First-principles data

Formula, Symmetry, Case, Method, Remark, Result, observed
tetragonal NiCdSb3, No. 107, on the lattice of PtCdSb3, PBE, doubtful, electronic DOS in a window of about ±0.2 eV centered on the Fermi energy 0.593 states/eV per atom, -
orthorhombic Eu3Co4Si4, No. 71, -, PBE+U, -, magnetic moment 1.85 μ_B/atom, -
molybdenum ditelluride (MoTe2), -, "atomically thin sheet, +2.4% biaxial strain in its plane", HSE06, -, computed smallest valence-to-conduction band gap at the same k-point 1.301 eV, -
trigonal HfSSe, No. 156, -1% biaxial strain in the (0001) plane, MACE-MPA-0+D3(BJ) (machine-learned potential), -, lowest zone-center optical phonon frequency (negative if imaginary) 130.3 cm⁻¹, -
trigonal CoAgCuPd, No. 156, -, PBE, -, computed Eg 0.00 eV, -
rhombohedral cobalt(II) oxide (CoO), No. 160, -2% biaxial strain in the (0001) plane, PBE+U, -, highest spin magnetic moment among all atomic sites 2.551 Bohr magnetons, "unstrained CoO (NaCl type, Fm-3m): ordered moment = 3.8 μB (for Co, extrapolated to 0 K)"
rhombohedral Sr3MgPtO6, No. 167, "+1.6% uniaxial strain along [1-100], other dimensions held", HSE06@PBE, -, computed smallest valence-to-conduction band gap at the same k-point 4.553 eV, -
cubic sodium hydride (NaH), No. 225, -, PBE, -, static dielectric constant ε0 9.8, -
Cd2SbI, R-3m, -, MACE-MPA-0 (machine-learned potential), -, atomic volume 31.2 Å³/atom, -
Hf2GeSiO8, I-4, -, HSE06@PBE, -, computed Eg 6.59 eV, -
elpasolite Cs2KScCl6, -, on the lattice of Cs2KHoCl6, PBEsol, -, computed smallest valence-to-conduction band gap at the same k-point 4.052 eV, -
rhombohedral Ta3W2C5, No. 166, -, PET-MAD-S 1.6 (machine-learned potential), -, atomic volume 10.8 Å³/atom, -
Mg5ZnO6, Amm2, -, MACE-MPA-0 (machine-learned potential), -, atomic volume 11.3 Å³/atom, -
tetragonal CaCuGaP2, No. 119, -, PET-OMat-S (machine-learned potential), -, elastic constant C44 3.53 GPa, -
rhombohedral MnGeS3, No. 146, -, PBE, not the ground state, ΔEf -0.32 eV/atom, -
orthorhombic MgZnSeTe, No. 25, +1.5% biaxial strain in the (001) plane, PBEsol, -, electron effective mass m* 0.13 m_e, -